compound	symmetry	case	theory	remark	result
O vacancy with 2 added F atoms near the amorphous SiO2/amorphous InGaZnO4 interface	-	5.6 angstroms inside the SiO2 (amorphous) from interface 1	TASK	one site in one model; the same calculation in HSE06 missed its lab check	transition level above valence band of amorphous InGaZnO4 (+1/0) 0.52 eV
amorphous InGaZnO4	-	O atom (bonded to 3 Ga; 3.78 Å from the defect) at interstitial H (charge -1; as H on metal; nearest metals In at 2.1 Å, In at 2.1 Å, Zn at 2.7 Å, Ga at 2.7 Å and In at 2.7 Å)	r2SCAN	such values missed their lab check; a learned potential made the glass; usually not the lowest form at this charge	quadrupole coupling C_Q of ¹⁷O 5.26 MHz; field-gradient asymmetry η 0.33
polar o-Hf0.5Zr0.5O2 with 6.25% of the cations replaced by Sc and 1.56% of the O sites left vacant as compensation	-	(111)-oriented film at +2% epitaxial strain, biaxial, one Hf15Zr15Sc2O63 special quasirandom structure, uniform switching through the t-phase	r²SCAN+rVV10	-	mean travel of the anions relative to the cations 0.498 Å; effective charge of an anion over its travel -1.95 e
α-Al2O3	R-3c, No. 167	substitutional Ge on the Al site, most favourable atomic arrangement for each defect charge	DD-r²SCAN	not checked against measurements	relaxation volume (charge -1, Fermi level at the valence band top) 12.1 Å³; relaxation volume (charge -1, Fermi level at the conduction band bottom) 4.1 Å³; slope of the formation energy with tensile biaxial strain in the (001) plane (charge -1, Fermi level at the valence band top) -509 meV/%; slope of the formation energy with tensile strain under uniaxial stress along [100] (charge -1, Fermi level at the valence band top) -180 meV/%
gas-phase reaction InBr3(PMe3) → InBr3 + PMe3	-	-	PBE0-D3(BJ)	this method missed its lab check	bond dissociation enthalpy at 298 K 143.7 kJ/mol; reaction entropy at 298 K and 1 bar 153 J/(mol K)
SiGe (F-43m) with Sn on 0.926% of the Si sites (2.2×10²⁰ cm⁻³)	-	ordered alloy, periodic array of neutral dopants, at the undoped r2SCAN lattice, no spin-orbit coupling	r2SCAN	not checked against measurements	energy of the conduction valley at L relative to the band edge (undoped host) 0.421 eV; change on doping in the energy of the conduction valley at L relative to the band edge -0.001 eV
O2 molecule at an interstitial site in amorphous InGaZnO with an In:Ga:Zn ratio of 5:1:6	-	average over void-adjacent sites, E_F = E_C, referenced to gas-phase O2	r2SCAN	a learned potential made the glass; not checked against measurements, and a related check on crystals missed; without dispersion	formation energy (charge 0) 0.72 eV; formation energy (charge -1) 0.31 eV; formation energy (charge -2) 0.23 eV
wz-AlN with a cation-site Y concentration of 8.33%	-	(0001) film, ε_xx = ε_yy = +2%, single SQS cell (Al44Y4N48)	r²SCAN+rVV10	this method missed its lab check	electromechanical coupling kt² 14.0 %
CpH adsorbed on Al-terminated Al3Ti(110)	-	-	detailed balance with unit sticking on optB88-vdW//rev-vdW-DF2	the same calculation in rev-vdW-DF2 missed its lab check on binding energies	log10 of the desorption rate constant in s⁻¹ (200 °C) 8.6; log10 of the desorption rate constant in s⁻¹ (300 °C) 10.0; log10 of the desorption rate constant in s⁻¹ (400 °C) 11.0
bond scission in MoO2(HCl)N* to give MoO2N* and HCl* on a β-Mo2N(001) slab terminated by Mo and N atoms	-	-	harmonic transition-state theory on rev-vdW-DF2	this method missed its lab check on barriers; only an estimate, as no saddle converged; further bonds break past the saddle	log10 of the forward rate constant in s⁻¹ (200 °C) 12.1; log10 of the forward rate constant in s⁻¹ (300 °C) 12.1; log10 of the forward rate constant in s⁻¹ (400 °C) 12.2; log10 of the backward rate constant in s⁻¹ (300 °C, per site at unit coverages) 10.8
antipolar orthorhombic ZrO2 (Pbca) with 3.12 cat.% La, 3.12 cat.% Ga and charge-compensating oxygen vacancies (1.56% of O sites)	-	zero pressure, one Zr30LaGaO63 SQS	r2SCAN	not checked against measurements	shortest edge of the pseudocubic cell 5.049 Å; middle edge of the pseudocubic cell 5.110 Å; longest edge of the pseudocubic cell 5.268 Å
orthorhombic ZrO2	Pca2_1, No. 29	Pd interstitial	G0W0@r²SCAN + r²SCAN relaxation energies	a lower state may be missing; less sure for a partly filled d or f shell; the host's gap may be too narrow; not converged with the cell's size; not checked against measurements	transition level above valence band (+2/+1) 2.38 eV; transition level above valence band (+1/0) 2.80 eV
gaseous TaF5(PMe3)	-	name: pentafluoro(trimethylphosphine)tantalum	ωB97M-V//ωB97X-D3(BJ)	-	P 3p share of the orbital emptied by vertical ionization 48 %; F 2p share of the orbital emptied by vertical ionization 13 %; C 2p share of the orbital emptied by vertical ionization 11 %; H 1s share of the orbital emptied by vertical ionization 9 %; Ta 5d share of the orbital emptied by vertical ionization 7 %; P 3s share of the orbital emptied by vertical ionization 6 %
two-atom system of uncharged Br and Re in free space	-	lowest of the calculated electronic states	scalar-relativistic r²SCAN	-	energy of the next electron configuration found above the lowest (1 Å apart) 0.33 eV; energy of the next electron configuration found above the lowest (1.1 Å apart) 0.18 eV; energy of the next electron configuration found above the lowest (1.3 Å apart) 0.82 eV; energy of the next electron configuration found above the lowest (1.4 Å apart) 0.22 eV; energy of the next electron configuration found above the lowest (1.5 Å apart) 0.03 eV; energy of the next electron configuration found above the lowest (1.6 Å apart) 0.13 eV
tetragonal TlPt5P	P4/mmm, No. 123	r²SCAN geometry	LAK	-	ballistic conductance per area (across the (001) plane) 0.301 ×10¹⁵ S/m²; ballistic conductance per area (across the (100) plane) 0.237 ×10¹⁵ S/m²; ballistic conductance per area (across the (110) plane) 0.259 ×10¹⁵ S/m²; ballistic conductance per area (across the (101) plane) 0.282 ×10¹⁵ S/m²; ballistic conductance per area (across the (111) plane) 0.281 ×10¹⁵ S/m²
gas-phase reaction W((CH3)3CN)2(N(CH3)2)2 → W((CH3)3CN)2(CH3NCH2) + HN(CH3)2	-	-	r²SCAN-D4//PBE0-D3(BJ)	the same calculation in ωB97M-V missed its lab check on main-group barriers; the saddle lies below the separated products	activation enthalpy at 298 K (one step) 174.4 kJ/mol